Calculated properties

With HSE, we obtain for Al-site Ir in 2H-aluminum nitride (spin state with total moment 1 μB for defect charge -3 and 0 μB for defect charge -4) (remark: an unsure charge correction; such energies were too low in their lab check) a vertical optical ionization energy, electron to the conduction band, initial charge state -4 of 0.86 eV and a vertical photoluminescence energy for hole capture at charge -4 of 4.73 eV.
With HISS, we obtain for O at an interstitial site paired with F at an interstitial site in diamond cubic silicon (M_tot = 1 μ_B at q = 0, M_tot = 0 μ_B at q = -1, metastable state at q = -1) (remark: one charge is never the lowest (negative U); one charge would lose its carrier to a band; such values missed their lab check) a vertical optical ionization energy, electron to the conduction band, initial charge state -1 of 0.08 eV and a vertical photoluminescence energy for hole capture at charge -1 of 1.34 eV.
Calculations on S at a substitutional site paired with Bi at a substitutional site in alpha-germanium (spin state with total moment 1 μB for defect charge 0 and 0 μB for defect charge -1) with HSE (remark: it has rearranged away from the named sites; one charge is never the lowest (negative U); such energies were too low in their lab check) yield a vertical optical ionization energy, electron to the conduction band, initial charge state -1 of 0.44 eV and a vertical photoluminescence energy for hole capture at charge -1 of 0.35 eV.
With HISS, we obtain for Nb on Hf's site next to interstitial H in monoclinic HfO2 [P21/c] (net spin 1 μB at charge +1 and 0 μB at charge 0, in a metastable form at charge +1) (remark: a lower electronic state was found; such values missed their lab check) a vertical optical ionization energy, electron to the conduction band, initial charge state 0 of 5.56 eV.
Calculations on the O self-interstitial paired with H at an interstitial site in β-gallium oxide (spin state with total moment 1 μB for defect charge +2 and 0 μB for defect charge +1) with r²SCAN (remark: the pair isn't bound at some charges; the host also self-traps holes; such energies were too low in their lab check) yield a vertical photoionisation energy for hole release from charge state +2 of 1.60 eV.
Calculations on an In-site vacancy paired with In-site Mo in cubic indium oxide (at In sites with 6 O neighbors (average 2.19 Å) and 6 O neighbors (average 2.19 Å), spin moment 1 μB in the +3 charge state and 0 μB in the +2 charge state) with HISS (remark: one charge is never the lowest (negative U); a lower electronic state was found; such values missed their lab check) yield a vertical optical ionization energy, electron to the conduction band, initial charge state +2 of 3.24 eV.
With DD-r²SCAN, we obtain for H at an interstitial site in hexagonal germanium dioxide (spin state with total moment 0 μB for defect charge +1 and 1 μB for defect charge 0) (remark: one charge is never the lowest (negative U); such values missed their lab check) a vertical optical ionization energy, electron to the conduction band, initial charge state 0 of 4.00 eV and a vertical photoluminescence energy for hole capture at charge 0 of 3.82 eV.
Calculations on Zr-site Fe in baddeleyite (zirconia) (spin state with total moment 4 μB for defect charge 0 and 5 μB for defect charge -1) with r²SCAN (remark: the spin is unsure; the host also self-traps holes; such energies were too low in their lab check) yield a vertical photoionisation energy for hole release from charge state 0 of 1.84 eV.
With r²SCAN, we obtain for Bi on Sn's site in rutile SnO2 [P42/mnm] (net spin 0 μB at charge +1 and 1 μB at charge 0) (remark: such energies were too low in their lab check) a vertical optical ionization energy, electron to the conduction band, initial charge state 0 of 1.11 eV and a vertical photoluminescence energy for hole capture at charge 0 of 0.66 eV.
Calculations on vanadium (V, which isn't a vacancy) on Si's site next to interstitial H in 4H-SiC [P63mc] (on the hexagonal site of Si, net spin 2 μB at charge 0 and 1 μB at charge -1, in a metastable form at charge 0) with HISS (remark: a lower electronic state was found; such values missed their lab check) yield a vertical optical ionization energy, electron to the conduction band, initial charge state -1 of 3.31 eV and a vertical photoluminescence energy for hole capture at charge -1 of 0.37 eV.
Calculations on O-site As in wurtzite zinc oxide (spin state with total moment 1 μB for defect charge 0 and 0 μB for defect charge -1) with r²SCAN (remark: such energies were too low in their lab check) yield a vertical optical ionization energy, electron to the conduction band, initial charge state -1 of 0.63 eV and a vertical photoluminescence energy for hole capture at charge -1 of 0.63 eV.